With WC, we obtain for Ba2HFI2 (P-4m2) (remark: doubtful) an orientationally averaged effective hole mass (harmonic average) of 1.763 mₑ.
Calculations on InGaAl2Sb2As2 (Cm) with r²SCAN (remark: without LO-TO splitting) yield a highest-frequency Γ mode without LO–TO splitting of 337 1/cm.
Calculations on YScAg4 intermetallic (C2/m) with RPA@r2SCAN (remark: doubtful: it includes the strain energy of another functional's geometry) yield a formation energy from the elements of -0.3 eV/atom.
With r²SCAN, we obtain for BaCuGaSi2 (barium copper gallium silicide) (I-4m2) (remark: without LO-TO splitting) a highest-frequency Γ mode without LO–TO splitting of 355 1/cm.
With vdW-DF3-opt1, we obtain for PtSeTe (C2/m) (strained +1.5% in shear between [010] and [001]) a DOS within ~0.2 eV of E_F of 0.382 states/eV per atom.
With rSCAN, we obtain for KTaAs2 (potassium tantalum arsenide) (I-42d) a formation energy from the elements of -0.3 eV/atom.
Calculations on TaPdCu4 intermetallic (F-43m) with BLYP yield a DOS within ~0.2 eV of E_F of 0.587 states/eV per atom.
With rVV10, we obtain for Y3LuZn2In2 intermetallic (I4mm) (remark: doubtful: it includes the strain energy of another functional's geometry) a formation energy from the elements of -0.4 eV/atom.
With r²SCAN, we obtain for Li6PO5I (F-43m) a lowest optical phonon frequency at Γ (imaginary shown as negative) of 126.9 1/cm, an orientationally averaged electronic relative permittivity ε_r,∞ of 2.951, a mean long-wavelength refractive index of 1.718 and a Δn (n_e − n_o) of 0.000.
Calculations on Rb2PdS2 (rubidium palladium sulfide) (Immm) (+0.5% uniaxial deformation along [100]) with PBEsol yield a lowest optical phonon frequency at Γ (imaginary shown as negative) of 58.19 1/cm, an orientationally averaged electronic relative permittivity ε_r,∞ of 5.750 and a mean long-wavelength refractive index of 2.398.
With BEEF-vdW, we obtain for MoAu4 intermetallic (R-3m) a DOS within ~0.2 eV of E_F of 0.610 states/eV per atom.
With r²SCAN, we obtain for V3Re intermetallic (Fm-3m) a volume per atom of 13 Å³/atom.
With r²SCAN, we obtain for LiAg4H5 (I4/m) (remark: without LO-TO splitting) a highest-frequency Γ mode without LO–TO splitting of 1271 1/cm.
With PBEsol, we obtain for LiCa2AgBr6 (lithium calcium silver bromide) (R3) a compression modulus of 29 GPa.
With PBEsol, we obtain for Ag5In intermetallic (P-62m) a volume per atom of 17 Å³/atom.
Calculations on Cs3LiMoWO8 (P3m1) with HSE06+BSE yield an E_b (lowest direct exciton) of 2.617 eV, a first bright exciton energy E_X of 4.254 eV and an index of refraction n at a wavelength of 589 nm accounting for electron-hole attraction of 1.760.
Calculations on YScPt4Zn6 intermetallic (Immm) with PBEsol yield a volume per atom of 16 Å³/atom.
With PET-OMat-S+D3(BJ) (machine-learned potential), we obtain for Ga5P2As2Sb (R3m) (remark: without LO-TO splitting) a highest-frequency Γ mode without LO–TO splitting of 359 1/cm.
Calculations on stannite-type Cu2ZnGeSe4 (-1.2% uniaxial deformation along [100]) with PBEsol yield a lowest optical phonon frequency at Γ (imaginary shown as negative) of 58.94 1/cm.
With PBEsol, we obtain for CdZn3STe3 (R3m) (remark: doubtful) an orientationally averaged electronic relative permittivity ε_r,∞ of 8.602 and a mean long-wavelength refractive index of 2.933.
Calculations on Al2C3N6 (R-3c) with SevenNet-l3i5 (machine-learned potential) (remark: without LO-TO splitting) yield a highest-frequency Γ mode without LO–TO splitting of 2394 1/cm.
Calculations on Au2InPd2Sb (gold indium palladium antimonide) (P-4m2) with SOGGA yield a volume per atom of 20 Å³/atom.
Calculations on CaAuZn2Pb intermetallic (I4mm) with optB88-vdW yield a formation energy from the elements of -0.4 eV/atom.
With PBEsol, we obtain for Cs2ThCl4I2 (C2/m) (remark: doubtful) an orientationally averaged effective hole mass (harmonic average) of 3.717 mₑ.
With vdW-DF3-opt2, we obtain for ordered K2Te0.5Se0.5 (P4/mmm) (in the unit cell of Rb4TeSe) (remark: without LO-TO splitting) a highest-frequency Γ mode without LO–TO splitting of 130 1/cm.
Calculations on Ba2ZrPdO6 (barium zirconium palladium oxide) (Fm-3m) with rSCAN yield a volume per atom of 14 Å³/atom.
With PBEsol, we obtain for NaCu4P3 (sodium copper phosphide) (R-3m) a DOS within ~0.2 eV of E_F of 0.435 states/eV per atom, a VRH shear modulus G of 28.79 GPa, a Hill Young's modulus E_H of 76.17 GPa, an elastic stiffness coefficient c11 of 132.8 GPa, an elastic stiffness coefficient c12 of 74.36 GPa and an elastic stiffness coefficient c13 of 37.91 GPa.
Calculations on MgLaNi2P2 (magnesium lanthanum nickel phosphide) (P-3m1) with PBEsol yield an elastic stiffness coefficient c33 of 138.5 GPa, an elastic stiffness coefficient c44 of 70.25 GPa, a Hill-averaged Poisson ratio of 0.285, a speed of sound (longitudinal, polycrystalline) of 5.836 km/s, a polycrystalline transverse sound velocity of 3.199 km/s and a Debye temperature from elastic constants of 425.2 K.
With PBEsol, we obtain for Sr2As2O2S3 (C2/m) a lowest optical phonon frequency at Γ (imaginary shown as negative) of -124.5 1/cm, an orientationally averaged electronic relative permittivity ε_r,∞ of 9.736 and a mean long-wavelength refractive index of 3.120.
Calculations on RaAuTeF (P4/nmm) with r²SCAN yield an orientationally averaged effective hole mass (harmonic average) of 0.405 mₑ.
Calculations on Ba2MgO2Cl2 (C2/m) with r2SCAN+D3(BJ)-ATM yield a volume per atom of 22 Å³/atom.
With r²SCAN, we obtain for Cs3KAg2P2 (cesium potassium silver phosphide) (Pm) (remark: doubtful) an orientationally averaged electronic relative permittivity ε_r,∞ of 6.018 and a mean long-wavelength refractive index of 2.453.